| Formula | Symmetry | Case | Functional | Remark | Result |
|---|---|---|---|---|---|
| wurtzite GaN | P63mc | interstitial Ta, net spin 0 μB at charge +3 and 1 μB at charge +2 | HSE06 | the same atoms are lower as another defect | (+3/+2) defect level above the top of the valence band 2.22 eV; (+3/+2) defect level below the bottom of the conduction band 1.00 eV |
| silicon (100) surface in the 2×1 reconstruction with one iodine atom at each end of every dimer | - | etch step (*Si)2(*SiI)SiI + HF(g) → (*Si)2SiIF + *SiHI (HF breaking the Si-Si dimer bond), 1.18 nm² cell | rev-vdW-DF2//r2SCAN+rVV10 | r2SCAN+rVV10 missed its lab check on barriers; a higher saddle may lie on the way; a lower path may exist; includes the strain of a crowded layer | E(TS) − E(adsorbed reactants) 2.21 eV; TS energy relative to isolated reactants 2.00 eV; backward activation energy Ea,b 1.78 eV |
| Al(CH3)2Cl···PH3 precursor complex on the gas-phase protolysis pathway to Al(CH3)(PH2)Cl + CH4 | - | singlet | r2SCAN-D4//ωB97X-D3(BJ) | not checked against measurements | 298 K enthalpy referenced to the isolated reactants -52.6 kJ mol⁻¹ |
| otherwise uncovered (10-10) surface of InN | - | reaction NH3(g) + C2H5* → NH2* + C2H6(g) (exchange with a surface group; the molecule's H atom bonds to the surface group's C atom, and the rest of the molecule stays on the surface) at a surface In atom, a neighbouring N bears H, 1.61 nm² cell | transition-state theory on rev-vdW-DF2//r2SCAN+rVV10 | not checked against measurements; the barrier may be largely the molecule's release from another site | lg(r/s⁻¹) per free surface site, gas → TS, 1 Torr, 400 °C 1.1; lg(r/s⁻¹) per free surface site, gas → TS, 1 Torr, 550 °C 1.3; lg(r/s⁻¹) per free surface site, gas → TS, 1 Torr, 700 °C 1.5; log10 of the rate constant in s⁻¹ from the adsorbed state at 400 °C 2.3; log10 of the rate constant in s⁻¹ from the adsorbed state at 550 °C 4.3; log10 of the rate constant in s⁻¹ from the adsorbed state at 700 °C 5.6 |
| W in place of one Si atom in the top plane of the Si/Ti-terminated Ti5Si3(0001) surface | - | - | RPBE on rescaled rev-vdW-DF2 geometries | the same calculation in rev-vdW-DF2 missed its lab check on pure metals; reference state: run without spin, though it may be magnetic | energy of segregation from the corresponding site 5.1 Å deep to this site (negative if favorable) -0.07 eV |
| TiN(111)/Hf0.5Zr0.5O2 (orthorhombic)/TiN(111) + 5.6 O/nm² | - | O atom (bonded to 1 Ti at 1.92 Å and 2 Zr at 2.00 to 2.06 Å; 2.5 Å from the defect's centre; 1.9 Å into the orthorhombic Hf0.5Zr0.5O2 from the electrode's outer plane that the polarization points away from) at interstitial N (1.4 Å outside the electrode's outer plane that the polarization points away from) in a stack | r2SCAN ΔSCF | atoms' shifts narrowly missed their lab check; one small model of the interface; the oxide has a head-to-head domain wall; includes a wider rearrangement of the stack; atoms move off their sites | ΔEB(O 1s) relative to the same atom in the defect-free system -1.36 eV |
| extra Mg atom in borophosphosilicate glass with 3 B and 2 P per 14 Si | - | charge 0, mean over cells | r²SCAN | the glass is a bond-switching model | Bader charge of Mg at the start of migration 1.78 e; total magnetization at the starting point of the migration path 0.0 μ_B; NN distance of Mg (initial state, IS, of the migration path) 1.89 Å; deformation energy of the glass, initial site of the hop 7.41 eV |
| CuAu-I ordered InGaAs2 | P-4m2, #115 | substitutional chromium on the gallium site (Cr_Ga), an ordered alloy, in its lowest form at each charge | r²SCAN | not checked against measurements | relaxation volume in charge state 0 -0.4 Å³; slope of the defect formation energy versus biaxial strain in the (001) plane (tensile positive) for charge state 0 -43 meV/%; minimum strain derivative of the defect formation energy over orientations, uniaxial tension along [100] of the tetragonal cell, charge state 0 -52 meV/%; formation energy change per unit tensile strain under uniaxial stress along [100] (tetragonal axes), highest value over orientations, q = 0 10 meV/% |
| hydroxylated ZrO2 (monoclinic) (001), 7.5 bridging OH/nm^2 | - | reaction O-H* + AlCl3 → O-AlCl2* + HCl (first ligand exchange), 1.07 nm² cell | transition-state theory on r2SCAN+rVV10 | this method missed its lab check on barriers; a higher saddle may lie on the way; a lower path may exist | log10 of the rate constant in s⁻¹ from the adsorbed state at 100 °C 2.5; log10 of the rate constant in s⁻¹ from the adsorbed state at 200 °C 5.0; log10 of the rate constant in s⁻¹ from the adsorbed state at 300 °C 6.6; log10 of the rate constant in s⁻¹ from the adsorbed state at 400 °C 7.8 |
| monoclinic (P21/c) HfO2 with Al on 6.25% of the cation sites and Nb on 6.25% of the cation sites | - | clamped to the polar phase's (001) plane at -2% biaxial strain, in its own lowest orientation, one quasi-random Hf28Al2Nb2O64 cell | LDA | not checked against measurements | total energy difference with respect to the Pca2_1 ferroelectric film -45.4 meV per formula unit |
| *MoCl5 → *MoCl4 + *Cl on Mo(110) predosed with aluminum to 14.3 atoms nm⁻² | - | 1.12 nm² cell | r2SCAN+rVV10//rev-vdW-DF2 | the same calculation in rev-vdW-DF2 missed its lab check on clean surfaces' barriers | transition-state energy referenced to the vapor-phase reactant -4.75 eV |
| gaseous BBrI | - | name: bromoiodoboron | G0W0@ωB97X-D3(BJ)//ωB97X-D3(BJ) | not checked against measurements | ionization energy of occupied level 13, counted from the highest, degenerate levels grouped 25.2 eV |